monoclinic LaSbSiO6 in P21/m was studied in DFT-HSE06, where its V/N equals 14.6 Å³ per atom.
HoCrO3 in Pnma was studied in r2SCAN+U, where its V/N equals 10.8 Å³ per atom.
Within DFT-r2SCAN, monoclinic HfAl2MgN4 in Pc is found to have a theoretical band gap of 4.11 eV.
Within DFT-HSE06, monoclinic O2SbF6 in C2/m is found to have a theoretical band gap of 2.76 eV.
tetragonal ZnB2S4 in I-4 was studied in r2SCAN+rVV10, where its net magnetic moment μ equals 0.00 μB per atom.
Within r2SCAN+rVV10, tetragonal Pr2O2Te in I4/mmm (remark: 4f moments left out) is found to have a net magnetic moment μ of 0.00 μB per atom.
triclinic ordered Hg2GaTe3I0.5Br0.5 in P1 was studied in r2SCAN+rVV10, where its elastic shear modulus equals 12 GPa and its elastic modulus (E) equals 30 GPa.
Within r2SCAN+rVV10, cubic AgBa2P in Fm-3m is found to have a density ρ of 5.64 g/cm3, an E_hull (compound itself excluded from the hull) of 97 meV per atom and an atomization energy per atom of 3.58 eV atom⁻¹.
monoclinic TiMgCs2Te4 in C2/c was studied in DFT-HSE06, where its theoretical smallest valence-to-conduction band separation at the same k-point equals 1.84 eV and its theoretical band gap including spin-orbit coupling equals 1.71 eV.
Within DFT-HSE06, monoclinic SnRb4CsP3 in C2/m is found to have a theoretical smallest valence-to-conduction band separation at the same k-point of 1.43 eV.
monoclinic CoNiO2 in P21/m (double counting: following, bands: r2scan, kelvin: 600) was studied in r2SCAN+DMFT at 600 K (remark: with mostly assumed scattering), where its κe(600 K) from paramagnetic DMFT equals 6.2 W/m-K.
trigonal Po2Te in P-3m1 was studied in DFT-r2SCAN, where its √⟨v_F²⟩ equals 12.52 10⁵ m/s, its intraband plasma frequency for a-axis polarisation equals 7.22 eV, its plasma frequency ωp along b equals 7.22 eV and its intraband plasma frequency for c-axis polarisation equals 7.58 eV.
an orthorhombic SnZnP2(010) slab in Pna21 was studied in DFT-r2SCAN, where its E_surf equals 0.73 J m⁻².
trigonal Th3BiTe2 in P-3m1 (spin-orbit: if heavy) was studied in the Boltzmann equation for a metal (r2SCAN, scaled by Ziman's formula, with PBEsol's spin-orbit correction), where its r2SCAN Ziman electron-phonon resistivity at 77 K, SOC-corrected where applicable equals 4.55 μΩ·cm.
Within r2SCAN+rVV10, cubic TaInF6 in Fm-3m is found to have a ΔEf of -3.09 eV atom⁻¹.
Within DFT-r2SCAN, TaNb3C4 in Pm-3m is found to have an elastic shear modulus of 218 GPa and an elastic modulus (E) of 532 GPa.
cubic In4Nb in Im-3m was studied in DFT-r2SCAN, where its current spin polarisation (positive for majority spin) equals 0.00 %, its minimum plasma energy ħω_p over all directions equals 2.76 eV, its maximum plasma frequency over all directions equals 2.76 eV, its resistivity–MFP product equals 34.3 10⁻¹⁶ Ω m², its resistivity × electron MFP, best axis equals 34.3 10⁻¹⁶ Ω m² and its ρλ along the worst axis equals 34.3 10⁻¹⁶ Ω m².
Within r2SCAN+rVV10, for the best-conducting or the mean polarisation, orthorhombic Sc3SbTe2 in Immm (remark: above a zero of ε1 at 1.35 eV that is too damped to count) is found to have a first plasmon energy Ep (best-conducting or mean polarisation) of 16.41 eV.
Within DFT-HSE06, trigonal Bi3Mg4Ba2Sb in P3m1 is found to have a theoretical band gap of 1.22 eV.
Within r2SCAN+rVV10, hexagonal ordered CsW1.5Mo1.5Te1.5Se1.5 in P-6 (temperature: 300) is found to have a lattice thermal conductivity along the c axis at room temperature (BTE, r2SCAN) of 5.06 W/m-K.
tetragonal BeScSi in P4/nmm was studied in DFT-r2SCAN, where its theoretical band gap equals 0.00 eV.
Within r2SCAN+rVV10, the (01-12) surface of La3Ac4Po8 in R-3m is found to have an E_surf of 0.51 J m⁻².
Hf3TiNi4Ge4 in I-42m was studied in DFT-r2SCAN, where its density ρ equals 9.57 g/cm3, its E_hull (compound itself excluded from the hull) equals 7 meV per atom and its atomization energy per atom equals 5.61 eV atom⁻¹.
Within r2SCAN+U, monoclinic Ni2ZnSeO6 in Cm is found to have a bulk modulus K of 107 GPa.
rhombohedral ordered LiIn1.75Al0.25GeSb in R3m was studied in r2SCAN+rVV10, where its theoretical band gap equals 0.22 eV.
an orthorhombic Be2ZnO3(100) slab in Imm2 was studied in DFT-r2SCAN, where its E_surf equals 1.18 J m⁻².
Within r2SCAN+U, orthorhombic WVO5 in Pnma is found to have a V/N of 14.9 Å³ per atom.
trigonal Mg2P2Se6 in P-31c was studied in HSE06+D3, where its theoretical smallest valence-to-conduction band separation at the same k-point equals 2.97 eV, its density ρ equals 4.31 g/cm3 and its E_hull (compound itself excluded from the hull) equals -91 meV per atom.
Within phonons alone in r2SCAN, at 300 K, tetragonal Pt2IrLaSi in P4mm is found to have a r2SCAN electron mean free path at room temperature of 25.9 nm.
orthorhombic InAgSe2 in Pmc21 was studied in DD-RSH-CAM with spin-orbit coupling, where its theoretical band gap equals 1.13 eV. As measured, InAgSe2 (I-42d) has a band gap of 1.23 eV (approximate value).
orthorhombic Ir2PtCaO6 in Cmmm was studied in DFT-r2SCAN (remark: the magnetic order is undecided), where its net magnetic moment μ equals 0.12 μB per atom.
orthorhombic Be2ScB in Cmcm (spin-orbit: if heavy) was studied in anisotropic Eliashberg theory in r2SCAN, where its anisotropic Migdal–Eliashberg critical temperature Tc (r²SCAN, SOC-corrected where applicable) equals 2.4 K.